With DFT (LDA), we obtain for rutile-type TiO$_{2}$ with 1 substitutional In on the Ti sublattice and 1 interstitial Li per 8-formula-unit cell (most stable configuration found, cell and ions fully relaxed, P1 symmetry, ideal rutile axes (a ≤ b)) (remark: not checked against measurements) a length of lattice vector a of 4.576 Å, a unit cell parameter b of 4.715 Å, a c lattice parameter of 2.943 Å, a cell volume per formula unit of 31.75 Å3 and a maximum deviation of the cell angles from 90° of 0.9 degrees.

Calculations on wurtzite Al$_{0.67}$Sc$_{0.33}$N containing 16.7 at.% yttrium relative to total cations ((0001)-oriented film at -3% biaxial strain, single Al$_{24}$Sc$_{16}$Y$_{8}$N$_{48}$ special quasirandom structure) with DFT (LDA) (remark: not checked against measurements) yield a unit-cell dimension a of 3.290 Å and a c-axis lattice constant of 5.131 Å.

With DFT (r2SCAN), we obtain for Lu-doped polar orthorhombic Hf$_{0.5}$Zr$_{0.5}$O$_{2}$ (Pca2₁) with Lu on 18.8% of cation sites and charge-compensating vacancies on 4.69% of O sites (cell and ions relaxed to zero stress, single Hf$_{13}$Zr$_{13}$Lu$_{6}$O$_{61}$ SQS cell) (remark: not checked against measurements; the polar phase is strongly distorted) a unit-cell dimension a of 5.252 Å, a b-axis lattice parameter of 5.091 Å and a c-axis lattice constant of 5.132 Å.

With DFT-PBEsol, we obtain for planar-constrained hexagonal h-Al$_{0.67}$Sc$_{0.33}$N with 16.7% of the cations replaced by Ga (pinned to the wurtzite polymorph's (0001) surface mesh, biaxial in-plane strain of -2%, cation disorder from a single Al$_{24}$Sc$_{16}$Ga$_{8}$N$_{48}$ SQS) (remark: not checked against measurements) a unit-cell dimension a of 3.208 Å and a c-axis lattice constant of 4.671 Å.

Calculations on a rutile cell of 8 TiO$_{2}$ formula units in which silicon replaces 1 of the titanium atoms (stress-free, space group C2/m, the ideal rutile cell's axes a ≤ b) with r2SCAN+rVV10 (remark: not checked against measurements) yield a length of lattice vector a of 4.539 Å, a unit cell parameter b of 4.539 Å, a c lattice parameter of 2.921 Å, a cell volume per formula unit of 30.09 Å3 and a maximum deviation of the cell angles from 90° of 0.2 degrees.

With DFT (LDA), we obtain for Sc-doped polar orthorhombic ZrO$_{2}$ (Pca2₁) with Sc on 6.25% of cation sites and charge-compensating vacancies on 1.56% of O sites ((111)-oriented film at 0% biaxial strain, single Zr$_{30}$Sc$_{2}$O$_{63}$ special quasirandom structure) (remark: not checked against measurements) a unit-cell dimension a of 5.199 Å, a b-axis lattice parameter of 5.010 Å and a c-axis lattice constant of 5.049 Å.

With r2SCAN+rVV10, we obtain for planar-constrained hexagonal h-Al$_{0.75}$Sc$_{0.25}$N with 16.7% of the cations replaced by Ga (cell and ions relaxed to zero stress, single Al$_{28}$Sc$_{12}$Ga$_{8}$N$_{48}$ SQS cell) a unit-cell dimension a of 3.399 Å and a c-axis lattice constant of 4.317 Å.

With r2SCAN+rVV10, we obtain for wurtzite AlN containing 8.33 at.% scandium relative to total cations ((0001)-oriented film at -1% biaxial strain, single Al$_{44}$Sc$_{4}$N$_{48}$ special quasirandom structure) (remark: not checked against measurements) a unit-cell dimension a of 3.110 Å and a c-axis lattice constant of 5.022 Å.

With r2SCAN+rVV10, we obtain for Pr-doped polar orthorhombic HfO$_{2}$ (Pca2₁) with Pr on 12.5% of cation sites and charge-compensating vacancies on 3.12% of O sites (cell and ions relaxed to zero stress, single Hf$_{28}$Pr$_{4}$O$_{62}$ SQS cell) (remark: not checked against measurements; the polar phase is strongly distorted) a unit-cell dimension a of 5.234 Å, a b-axis lattice parameter of 5.095 Å and a c-axis lattice constant of 5.147 Å.

With DFT-PBEsol, we obtain for cation-codoped polar orthorhombic ZrO$_{2}$ containing Sc (6.25% of cation sites) and Nb (6.25% of cation sites) (cell and ions relaxed to zero stress, single Zr$_{28}$Sc$_{2}$Nb$_{2}$O$_{64}$ SQS cell) (remark: not checked against measurements) a unit-cell dimension a of 5.246 Å, a b-axis lattice parameter of 5.034 Å and a c-axis lattice constant of 5.059 Å.

Calculations on YRh$_{3}$B$_{2}$ [P6/mmm] with DFT (r2SCAN) yield a length of lattice vector a of 5.388 Å and a c lattice constant of 3.122 Å.

With r2SCAN+rVV10, we obtain for an anatase TiO$_{2}$ supercell of 8 formula units with 1 Ba and 2 Ta substituting for Ti (most stable configuration found, fully relaxed cell, P2 symmetry, ideal anatase axes with a ≤ b) (remark: not checked against measurements) a length of lattice vector a of 3.828 Å, a unit cell parameter b of 3.828 Å, a c lattice parameter of 10.913 Å, a cell volume per formula unit of 39.97 Å3 and a maximum deviation of the cell angles from 90° of 0.1 degrees.

With DFT-PBEsol, we obtain for layered h-AlN (constrained to planar sheets) (epitaxially strained to the (0001) plane of the wurtzite phase at 0% biaxial strain) (remark: not checked against measurements) a unit-cell dimension a of 3.113 Å and a c-axis lattice constant of 4.396 Å.

Calculations on rs-GaN with 4.17 cation% Mg and 4.17 cation% Zr (cell and ions relaxed to zero stress, single Ga$_{44}$Mg$_{2}$Zr$_{2}$N$_{48}$ SQS cell) with DFT-PBEsol (remark: not checked against measurements) yield a unit-cell dimension a of 4.246 Å.

Calculations on wurtzite AlN with Zn on 8.33% of the cation sites and Ti on 8.33% of the cation sites ((0001) film at +1% biaxial strain, one quasi-random Al40Zn4Ti4N48 cell) with DFT (r2SCAN) (remark: not checked against measurements) yield a unit-cell dimension a of 3.173 Å and a c-axis lattice constant of 4.961 Å.

Calculations on LaPdP [P63/mmc] with DFT (r2SCAN) yield a length of lattice vector a of 4.276 Å and a c lattice constant of 8.011 Å. In experiments on LaPdP (P63/mmc), a = 4.269, c = 7.909 Å (Ni2In type).

Calculations on wurtzite ZnO containing 25 at.% calcium relative to total cations ((0001)-oriented film at -3% biaxial strain, single Zn$_{36}$Ca$_{12}$O$_{48}$ special quasirandom structure) with DFT (r2SCAN) (remark: not checked against measurements) yield a unit-cell dimension a of 3.277 Å and a c-axis lattice constant of 5.439 Å.

Calculations on ZrBe2 [P6/mmm] with DFT-PBEsol (remark: the lattice has imaginary phonons at 295 K in one or more functionals) yield a length of lattice vector a of 3.7912 Å and a c lattice constant of 3.2123 Å. As measured, it has a = 3.82, c = 3.24 Å (AlB2 type, X-ray diffraction).

With DFT-PBEsol, we obtain for Zn-doped polar orthorhombic Hf$_{0.5}$Zr$_{0.5}$O$_{2}$ (Pca2₁) with Zn on 9.38% of cation sites and charge-compensating vacancies on 4.69% of O sites (cell and ions relaxed to zero stress, single Zr$_{15}$Hf$_{14}$Zn$_{3}$O$_{61}$ SQS cell) (remark: not checked against measurements) a unit-cell dimension a of 5.200 Å, a b-axis lattice parameter of 5.036 Å and a c-axis lattice constant of 5.068 Å.

With r2SCAN+rVV10, we obtain for wurtzite GaN containing 8.33 at.% gadolinium relative to total cations ((0001)-oriented film at +2% biaxial strain, single Ga$_{44}$Gd$_{4}$N$_{48}$ special quasirandom structure) (remark: not checked against measurements) a unit-cell dimension a of 3.300 Å and a c-axis lattice constant of 5.154 Å.

Calculations on Mg$_{2}$Rh [I4/mmm] with DFT-PBEsol yield a length of lattice vector a of 3.167 Å and a c lattice constant of 10.048 Å.

With DFT (LDA), we obtain for a (110) superlattice composed of the perovskites SrTiO$_{3}$ and LaAlO$_{3}$ (1 and 1 cation planes in turn, stress-free, space group Pmma, pseudocubic axes a ≤ b) (remark: not checked against measurements; its symmetry isn't settled) a length of lattice vector a of 3.799 Å, a unit cell parameter b of 3.799 Å, a c lattice parameter of 3.812 Å, a cell volume per formula unit of 55.02 Å3 and an avg. ∠M–X–M (X = anion linking MX₆ octahedra) of 168.7 degrees.

With DFT (LDA), we obtain for (Zn, Ti) co-doped layered hexagonal GaN with 16.7% Zn and 16.7% Ti on the cation sites, layers held flat (cell and ions relaxed to zero stress, single Ga$_{32}$Zn$_{8}$Ti$_{8}$N$_{48}$ SQS cell) (remark: not checked against measurements) a unit-cell dimension a of 3.318 Å and a c-axis lattice constant of 4.571 Å.

Calculations on perovskite-phase CaTiO$_{3}$ with 2 nitrogen substituted for oxygen and 1 oxygen vacancy for every 8 formula units (lowest-energy configuration found, zero stress, space group P1, pseudocubic axes with a ≤ b ≤ c) with DFT (LDA) (remark: not checked against measurements) yield a length of lattice vector a of 3.772 Å, a unit cell parameter b of 3.775 Å, a c lattice parameter of 3.786 Å, a cell volume per formula unit of 53.91 Å3, an avg. ∠M–X–M (X = anion linking MX₆ octahedra) of 153.5 degrees and a maximum deviation of the cell angles from 90° of 0.9 degrees.